crystal  space group  case  method  remark  result
Pb4HfZrSn2O12  No. 38  +1% biaxial strain parallel to (100)  PET-OMAD-S (machine-learned potential)  -  strain energy per atom 2.206 meV per atom; average in-plane stress (σ_xx + σ_yy)/2 (tensile > 0) 2.470 GPa
alpha-MoTe2  -  +0.5% uniaxial deformation along [11-20]  DFT-LDA  -  strain energy per atom 0.235 meV per atom; tension-positive uniaxial stress 0.616 GPa
Ga5PAs4  No. 160  +1% biaxial strain parallel to (0001)  GFN1-xTB (tight binding)  -  strain energy per atom 1.728 meV per atom; average in-plane stress (σ_xx + σ_yy)/2 (tensile > 0) 1.172 GPa
AlSb  F-43m  -2.4% biaxial strain in the (001) plane  PET-MAD-S 1.6+D3(BJ) (machine-learned potential)  -  strain energy per atom 7.572 meV per atom; average in-plane stress (σ_xx + σ_yy)/2 (tensile > 0) -1.821 GPa
Nb4CNS2  No. 164  +2.4% shear deformation between [1-100] and [0001]  PET-OMAD-S (machine-learned potential)  -  strain energy per atom 3.017 meV per atom; shear stress 2.949 GPa
kesterite Cu2ZnSnS4  -  +3% uniaxial deformation along [100]  revPBE+D3(BJ)  -  strain energy per atom 2.349 meV per atom; tension-positive uniaxial stress 1.328 GPa
V3B2  P4/mbm  +1.5% shear strain between [001] and [100]  PET-MAD-S 1.6 (machine-learned potential)  -  strain energy per atom 1.299 meV per atom; shear stress 2.876 GPa
C54 TiSi2  No. 70  +1% uniaxial deformation along [001]  PET-OMAD-S (machine-learned potential)  -  strain energy per atom 1.372 meV per atom; tension-positive uniaxial stress 3.262 GPa
Cu3In5  No. 6  (001) plane strained biaxially by -1.5%, remaining dimensions unchanged  PET-OMat-S (machine-learned potential)  -  strain energy per atom 3.782 meV per atom; average in-plane stress (σ_xx + σ_yy)/2 (tensile > 0) -2.013 GPa
CdZnSe2  No. 8  (001) plane strained biaxially by -2.4%, remaining dimensions unchanged  PET-OMat-S (machine-learned potential)  -  strain energy per atom 10.95 meV per atom; average in-plane stress (σ_xx + σ_yy)/2 (tensile > 0) -2.892 GPa
CoCu3  No. 47  +2% biaxial strain parallel to (001)  DFT (PBEsol)  doubtful  strain energy per atom 8.740 meV per atom
SiGe  Pmma  -2% biaxial strain in the (100) plane  DFT (PBEsol)  -  strain energy per atom 10.38 meV per atom
Ga2AlInAs3Sb  No. 25  -3% biaxial strain parallel to (010)  GFN1-xTB (tight binding)  -  strain energy per atom 14.95 meV per atom; average in-plane stress (σ_xx + σ_yy)/2 (tensile > 0) -3.125 GPa
InAl3N4  Pm  +3% biaxial strain in the (001) plane  DFT (PBE)  doubtful  strain energy per atom 21.43 meV per atom
FeCoPtNi  No. 47  +0.8% biaxial strain parallel to (010)  PET-OMat-S (machine-learned potential)  -  strain energy per atom 1.076 meV per atom; average in-plane stress (σ_xx + σ_yy)/2 (tensile > 0) 1.710 GPa
Co3Cu2  No. 71  -0.8% uniaxial deformation along [100]  MEAM (force field)  -  strain energy per atom 0.440 meV per atom; tension-positive uniaxial stress -1.508 GPa
ZrNbF6  No. 225  +1% biaxial strain parallel to (111)  SevenNet-l3i5 (machine-learned potential)  -  strain energy per atom 0.277 meV per atom; average in-plane stress (σ_xx + σ_yy)/2 (tensile > 0) 0.251 GPa
Al2PAs  No. 156  +1.5% [11-20] uniaxial strain, lateral dimensions fixed  GFN1-xTB (tight binding)  -  strain energy per atom 1.769 meV per atom; tension-positive uniaxial stress 1.720 GPa
Ge2SiN4  No. 9  (001) plane strained biaxially by +1.5%, remaining dimensions unchanged  PET-OMAD-S (machine-learned potential)  -  strain energy per atom 7.571 meV per atom; average in-plane stress (σ_xx + σ_yy)/2 (tensile > 0) 7.259 GPa
Ba2ZrTiO6  P4/mmm  +1.6% uniaxial strain along [001], other dimensions held  rigid-ion Morse (force field)  -  strain energy per atom 3.157 meV per atom; tension-positive uniaxial stress 4.445 GPa
HgBr2  No. 137  -2% biaxial strain parallel to (001)  r2SCAN+D3(BJ)  -  strain energy per atom 1.400 meV per atom; average in-plane stress (σ_xx + σ_yy)/2 (tensile > 0) -0.337 GPa
SrRu2As2  No. 139  -3% [100] uniaxial strain, lateral dimensions fixed  SevenNet-0 (machine-learned potential)  -  strain energy per atom 7.716 meV per atom; tension-positive uniaxial stress -4.077 GPa
IrMoO5  No. 38  +0.8% biaxial strain parallel to (001)  DFT (PBEsol)  doubtful  strain energy per atom 2.659 meV per atom
TiGeO4  Cmmm  -1.6% biaxial strain in the (001) plane  optB88-vdW  -  strain energy per atom 6.289 meV per atom; average in-plane stress (σ_xx + σ_yy)/2 (tensile > 0) -6.033 GPa
HfZr3Cu2  P2/m  +4.5% shear strain between [001] and [010]  PET-OMat-S (machine-learned potential)  -  strain energy per atom 6.434 meV per atom; shear stress 2.372 GPa
anatase (TiO2)  -  (110) plane strained biaxially by -3%, remaining dimensions unchanged  RPBE  -  strain energy per atom 25.45 meV per atom; average in-plane stress (σ_xx + σ_yy)/2 (tensile > 0) -12.02 GPa
PbSrTi2O6  P4/mmm  +4.5% shear strain between [110] and [001]  DFT (PBE)  -  strain energy per atom 7.793 meV per atom; shear stress 4.541 GPa
Ba2SrTi3O9  No. 6  (001) plane strained biaxially by +2.4%, remaining dimensions unchanged  DFT (PBEsol)  -  strain energy per atom 12.85 meV per atom; average in-plane stress (σ_xx + σ_yy)/2 (tensile > 0) 6.741 GPa
CdPSe3  -  sheet, +1% biaxial strain in its plane  PET-MAD-S 1.6+D3(BJ) (machine-learned potential)  doubtful  strain energy per atom 1.539 meV per atom; mean in-plane stress (σ_xx + σ_yy)/2 (negative in compression) 0.657 N/m
AgCrS2  No. 12  +2.4% biaxial strain parallel to (001)  MACE-MPA-0 (machine-learned potential)  doubtful  strain energy per atom 9.912 meV per atom; average in-plane stress (σ_xx + σ_yy)/2 (tensile > 0) 3.060 GPa
chalcopyrite CuGaTe2  -  -1.6% biaxial strain parallel to (001)  r2SCAN+D3(BJ)-ATM  -  strain energy per atom 3.598 meV per atom; average in-plane stress (σ_xx + σ_yy)/2 (tensile > 0) -1.336 GPa
Mo3InTe3  No. 176  (0001) plane strained biaxially by +3%, remaining dimensions unchanged  DFT-LDA  -  strain energy per atom 9.213 meV per atom; average in-plane stress (σ_xx + σ_yy)/2 (tensile > 0) 1.893 GPa